Within PBEsol, ZrCu4Zn (space group F-43m) is found to have an electronic density of states near the Fermi level (within about 0.2 eV) of 0.273 states/eV per atom, a shear modulus (VRH average) of 66.22 GPa, an E_Hill of 173.4 GPa, an elastic stiffness coefficient c11 of 215.7 GPa, an elastic stiffness coefficient c12 of 119.9 GPa and an elastic stiffness coefficient c44 of 82.26 GPa. Ni8N (space group Fm-3m) (+0.5% uniaxial strain along [001]) was studied in HSE06, where its calculated E_gap equals 0.00 eV. NOY8 (space group C2) (+3% biaxial strain in the (010) plane, other dimensions held) was studied in MS1, where its electronic density of states near the Fermi level (within about 0.2 eV) equals 1.483 states/eV per atom. AlO2SY (space group P4mm) was studied in r2SCAN, where its V/N equals 14.6 Å^3/atom. Within Stillinger-Weber (force field), CdS3TeZn3 (space group R3m) is found to have a shear modulus (VRH average) of 32.47 GPa, an E_Hill of 85.00 GPa, an elastic stiffness coefficient c11 of 115.4 GPa, an elastic stiffness coefficient c12 of 48.53 GPa, an elastic stiffness coefficient c13 of 51.69 GPa and an elastic stiffness coefficient c33 of 134.4 GPa. Al2Ga5P5Sb2 (space group R3m) was studied in PBEsol, where its V/N equals 22.5 Å^3/atom. Within PBEsol, α-Ta2C (space group P-3m1) is found to have a Debye temperature from elastic constants of 434.6 K. Within r2SCAN, GeHfSiTi (space group P21/m) (+2.4% biaxial strain in the (001) plane, other dimensions held) is found to have a mean nearest-neighbour (NN) spacing of 2.616 Å, a distance from silicon to the closest atom in its first coordination shell of 2.452 Å and a d_max from Si to its first coordination shell of 2.871 Å. Within rVV10, carbon dioxide (CO2) (space group Pnma) is found to have a me* of 0.76 m0. the strontium calcium iridium oxide SrCaIr2O6 (space group C2/m) was studied in r2SCAN, where its V/N equals 11.8 Å^3/atom. Pd3Sb2 (space group Ibam) was studied in r2SCAN, where its cell length a equals 6.601 Å, its cell length b equals 10.91 Å, its cell parameter along the c axis equals 5.314 Å, its mass density equals 9.764 g cm⁻³ and its mean nearest-neighbour (NN) spacing equals 2.643 Å. the Pt-Ni-Cu compound PtNi6Cu (space group P4/mmm) was studied in PBEsol, where its elastic stiffness coefficient c13 equals 188.7 GPa, its elastic stiffness coefficient c33 equals 297.1 GPa, its elastic stiffness coefficient c44 equals 138.3 GPa, its max. atomic spin moment ms equals 0.607 Bohr magnetons, its Poisson's ratio (Voigt–Reuss–Hill average) equals 0.310 and its polycrystalline longitudinal elastic wave velocity vl equals 5.603 km/s. Cl2F3GeI (space group Cmce) was studied in r2SCAN+rVV10, where its V/N equals 22.3 Å^3/atom. Within AM05, higher manganese silicide Mn4Si7 (remark: doubtful) is found to have a me* of 4.92 m0. the W-Cu-Co compound WCu2Co (space group R-3m) was studied in r2SCAN, where its calculated E_gap equals 0.00 eV. Ga3SbSe4Te2 (space group Cm) (-0.8% uniaxial strain along [100]) was studied in PBEsol (remark: doubtful), where its directionally averaged hole effective mass (harmonic mean) equals 0.537 m0. cubic double perovskite strontium aluminum niobate was studied in HSE06+BSE, where its lowest direct exciton binding energy equals 0.954 eV and its refractive index at 589 nm including excitonic effects equals 2.110. Co4Ga (space group I4/m) (no spin) was studied in PBEsol, where its V/N equals 10.5 Å^3/atom. the lutetium oxide Lu3O (space group P63/mcm) (on the lattice of Sc3O) was studied in PBEsol, where its mean nearest-neighbour (NN) spacing equals 2.261 Å and its average distance from the Lu site to its 2 nearest neighbors equals 2.261 Å. Within MEAM (force field), Pt3Al (space group Pm-3m) (+1.6% biaxial strain in the (110) plane, other dimensions held) is found to have a strain energy of 13.23 meV per atom and an average of the two in-plane principal stresses (tension taken as positive) of 8.724 GPa. the Sc-Mn-Ni compound Sc2MnNi (space group P4/mmm) was studied in HSE06 (remark: doubtful), where its formation energy per atom equals -0.27 eV atom⁻¹. Within rVV10, C2H7ClN4O5 (space group P21/c) (at 2 GPa) is found to have a V/N of 8.7 Å^3/atom. Within HSE06, In3Al3Sb2As4 (space group P3m1) is found to have an absorption edge at α = 10 μm⁻¹ of 2.406 eV, an optical reflectivity at a wavelength of 589 nm of 32.78 %, a n at 589 nm of 3.656, an Im(ñ) at 589 nm of 0.278, a n at 193 nm of 1.277 and an Im(ñ) at 193 nm of 2.591. CrO3Si (space group Pmma) was studied in vdW-DF-C09 (remark: not the ground state), where its net magnetic moment μ equals 0.80 Bohr magnetons per atom.